First-principles data

r2SCAN meta-GGA run on CeNiP₂ in I4̄m2 finished: interband imaginary permittivity ε″ at 0.5 eV = 20, interband imaginary permittivity ε″ at 0.75 eV = 17, interband imaginary permittivity ε″ at 1 eV = 19, interband imaginary permittivity ε″ at 1.25 eV = 22, interband imaginary permittivity ε″ at 1.5 eV = 34, interband imaginary permittivity ε″ at 2 eV = 19
r2SCAN meta-GGA run on Pd₃CuAg₂ in Cmmm finished: interband imaginary permittivity ε″ at 0.5 eV = 8.4, interband imaginary permittivity ε″ at 0.75 eV = 15, interband imaginary permittivity ε″ at 1 eV = 20, interband imaginary permittivity ε″ at 1.25 eV = 19, interband imaginary permittivity ε″ at 1.5 eV = 18, interband imaginary permittivity ε″ at 2 eV = 14
r2SCAN meta-GGA run on Ta₂NbIn in P4/mmm finished: interband imaginary permittivity ε″ at 3 eV = 21, interband imaginary permittivity ε″ at 5 eV = 14
r2SCAN meta-GGA run on Mg₆NiAg₅ in Immm finished: interband imaginary permittivity ε″ at 3 eV = 4.6, interband imaginary permittivity ε″ at 5 eV = 2.8
r2SCAN meta-GGA run on PtCu₂Au₈ in C2/m finished: interband imaginary permittivity ε″ at 3 eV = 8.4, interband imaginary permittivity ε″ at 5 eV = 5.1
r2SCAN meta-GGA run on ScAgSn₂ in P4/mmm finished: interband imaginary permittivity ε″ at 0.5 eV = 86, interband imaginary permittivity ε″ at 0.75 eV = 45, interband imaginary permittivity ε″ at 1 eV = 39, interband imaginary permittivity ε″ at 1.25 eV = 29, interband imaginary permittivity ε″ at 1.5 eV = 24, interband imaginary permittivity ε″ at 2 eV = 24
r2SCAN meta-GGA run on Pt5GaAl2 in Pbam finished: interband imaginary permittivity ε″ at 3 eV = 13, interband imaginary permittivity ε″ at 5 eV = 7.4
r2SCAN meta-GGA run on AuNbSe₂ in P6₃/mmc finished: interband imaginary permittivity ε″ at 0.5 eV = 0.07, interband imaginary permittivity ε″ at 0.75 eV = 5.2, interband imaginary permittivity ε″ at 1 eV = 9.8, interband imaginary permittivity ε″ at 1.25 eV = 10, interband imaginary permittivity ε″ at 1.5 eV = 13, interband imaginary permittivity ε″ at 2 eV = 9.5
r2SCAN meta-GGA run on LaRh3Pd2 in P6/mmm finished: interband imaginary permittivity ε″ at 3 eV = 12, interband imaginary permittivity ε″ at 5 eV = 7.2
r2SCAN meta-GGA run on Mg2Co3P in P63/mmc finished: interband imaginary permittivity ε″ at 3 eV = 15, interband imaginary permittivity ε″ at 5 eV = 8.9
r2SCAN meta-GGA run on LaMg2Pd2 in I4/mmm finished: interband imaginary permittivity ε″ at 0.5 eV = 85, interband imaginary permittivity ε″ at 0.75 eV = 74, interband imaginary permittivity ε″ at 1 eV = 37, interband imaginary permittivity ε″ at 1.25 eV = 20, interband imaginary permittivity ε″ at 1.5 eV = 13, interband imaginary permittivity ε″ at 2 eV = 9.1
r2SCAN meta-GGA run on Sr2Zn4Ge3Bi in P-4m2 finished: interband imaginary permittivity ε″ at 3 eV = 20, interband imaginary permittivity ε″ at 5 eV = 6.2